First-principles data

Compound	Symmetry	Method	Result	experiment
KRuF$_6$ (potassium hexafluororuthenate(V))	P312	HSE	D$_{calc}$ 2.700 g/cm³; mean nearest-neighbour distance 1.960 Å; unit cell dimension a 5.756 Å; unit-cell parameter c 5.448 Å; mean K-site bond distance (CN = 6) 2.703 Å	-
La$_2$GeSi	Amm2	r²SCAN	D$_{calc}$ 5.929 g/cm³; mean nearest-neighbour distance 2.889 Å; unit cell dimension a 4.056 Å; unit-cell edge length b 4.622 Å; unit-cell parameter c 11.31 Å; mean Ge-site bond distance (CN = 2) 2.611 Å	-
ScLiO$_2$ (scandium lithium oxide)	R$\bar{3}$m	HSE	D$_{calc}$ 2.787 g/cm³; mean nearest-neighbour distance 1.853 Å; unit cell dimension a 3.199 Å; unit-cell parameter c 16.92 Å; mean interatomic distance between lithium and its 2 nearest neighbouring atoms 1.761 Å	-
BaPt$_3$B$_2$ (barium platinum boride)	P6/mmm	r²SCAN	D$_{calc}$ 13.61 g/cm³; mean nearest-neighbour distance 2.464 Å; unit cell dimension a 5.683 Å; unit-cell parameter c 3.247 Å; mean Pt-site bond distance (CN = 4) 2.308 Å	-
LiCo$_2$P$_2$ (lithium cobalt phosphide)	I4/mmm	r²SCAN	D$_{calc}$ 5.072 g/cm³; mean nearest-neighbour distance 2.303 Å; unit cell dimension a 3.641 Å; unit-cell parameter c 9.225 Å; mean Li-site bond distance (CN = 16) 2.871 Å	-
MgWS$_4$ (magnesium tungsten sulfide)	C2/c	r2SCAN+rVV10	D$_{calc}$ 4.277 g/cm³; mean nearest-neighbour distance 2.312 Å; unit cell dimension a 7.123 Å; unit-cell edge length b 15.20 Å; unit-cell parameter c 5.924 Å; conventional unit-cell parameter β 125.5 deg	-
GaInMg$_2$Li$_2$O$_6$	C2	HSE	D$_{calc}$ 4.999 g/cm³; mean nearest-neighbour distance 2.046 Å; unit cell dimension a 5.146 Å; unit-cell edge length b 9.068 Å; unit-cell parameter c 5.132 Å; conventional unit-cell parameter β 107.9 deg	-
intermetallic Nb$_2$RuMo$_4$	R3m	r²SCAN	D$_{calc}$ 9.981 g/cm³; mean nearest-neighbour distance 2.731 Å; unit cell dimension a 4.478 Å; unit-cell parameter c 19.28 Å; mean Ru-site bond distance (CN = 8) 2.753 Å	-
WHfNbO$_6$ (tungsten hafnium niobium oxide)	P1	GGA-PBEsol	D$_{calc}$ 4.606 g/cm³; mean nearest-neighbour distance 1.878 Å; unit cell dimension a 5.436 Å; unit-cell edge length b 5.628 Å; unit-cell parameter c 7.061 Å; mean Nb-site bond distance (CN = 4) 1.876 Å	-
CaZnSSe	P-4m2	r²SCAN	D$_{calc}$ 3.382 g/cm³; mean nearest-neighbour distance 2.510 Å; unit cell dimension a 4.150 Å; unit-cell parameter c 12.35 Å; mean Ca-site bond distance (CN = 4) 2.743 Å	-
Y$_2$Se$_3$ (yttrium sesquiselenide)	P$\bar{3}$m1	GGA-PBEsol	D$_{calc}$ 5.337 g/cm³; mean nearest-neighbour distance 2.822 Å; unit cell dimension a 4.459 Å; unit-cell parameter c 7.495 Å; mean first-shell distance ⟨R⟩ for the Se site 2.945 Å	Y2Se3 (Fddd): density = 5.13 g/cm³
InGa6N5As2	R3m	r²SCAN	D$_{calc}$ 6.005 g/cm³; mean nearest-neighbour distance 2.056 Å; unit cell dimension a 3.225 Å; unit-cell parameter c 69.38 Å; mean N-site bond distance (CN = 4) 1.994 Å	-
Pt$_3$S$_2$ (platinum sulfide)	R32	r²SCAN	D$_{calc}$ 12.62 g/cm³; mean nearest-neighbour distance 2.397 Å; unit cell dimension a 6.144 Å; unit-cell parameter c 7.840 Å; mean Pt-site bond distance (CN = 8) 2.605 Å	-
LiZn$_2$AlSe$_4$ (lithium zinc aluminum selenide)	I$\bar{4}$	r²SCAN	D$_{calc}$ 4.387 g/cm³; mean nearest-neighbour distance 2.429 Å; unit cell dimension a 5.648 Å; unit-cell parameter c 11.40 Å; mean Zn-site bond distance (CN = 4) 2.462 Å	-
intermetallic HfNb$_2$Mo$_3$	P4/mmm	r²SCAN	D$_{calc}$ 10.52 g/cm³; mean nearest-neighbour distance 2.789 Å; unit cell dimension a 3.235 Å; unit-cell parameter c 9.837 Å; mean Hf-site bond distance (CN = 8) 2.878 Å	-
intermetallic MgZrRu$_4$	F$\bar{4}$3m	r²SCAN	D$_{calc}$ 9.001 g/cm³; mean nearest-neighbour distance 2.713 Å; unit cell dimension a 7.266 Å; mean Ru-site bond distance (CN = 6) 2.569 Å	-